{"compound": "ordered HgSe0.25S0.75", "space_group": "Cm, no. 8", "method": "MACE-MPA-0 (machine-learned potential)", "bulk modulus [GPa]": 45}
{"compound": "Li2NbVSe4", "space_group": "P-6m2, no. 187", "method": "DFT-PBEsol", "bulk modulus [GPa]": 72}
{"compound": "RbNaCd2Bi2", "space_group": "P4mm", "method": "DFT-r2SCAN", "bulk modulus [GPa]": 17}
{"compound": "FeCo3Sn4", "space_group": "Im-3m, no. 229", "method": "SevenNet-0 (machine-learned potential)", "bulk modulus [GPa]": 143}
{"compound": "Ca4PdN2", "space_group": "Cmcm, no. 63", "method": "DFT-PBEsol", "bulk modulus [GPa]": 67}
{"compound": "Hf2CuGa2", "space_group": "P4/mbm, no. 127", "method": "PET-OMAD-S (machine-learned potential)", "bulk modulus [GPa]": 120}
{"compound": "Mn4Co3Ni", "space_group": "Fmm2, no. 42", "method": "DFT-r2SCAN", "bulk modulus [GPa]": 301}
{"compound": "Hf2TiN2", "space_group": "C2/m", "method": "SevenNet-0 (machine-learned potential)", "bulk modulus [GPa]": 200}
{"compound": "Fe9Al2Ga", "space_group": "P-3m1, no. 164", "method": "DFT-r2SCAN", "bulk modulus [GPa]": 169}
{"compound": "Hf2WSi2", "space_group": "P4/mbm, no. 127", "method": "DFT-HSE06", "bulk modulus [GPa]": 193}
{"compound": "PtAu", "space_group": "Pmmn", "method": "DFT-HSE06", "bulk modulus [GPa]": 201}
{"compound": "HfW2TiO8", "space_group": "Cmm2, no. 35", "method": "PET-MAD-S 1.6 (machine-learned potential)", "bulk modulus [GPa]": 242}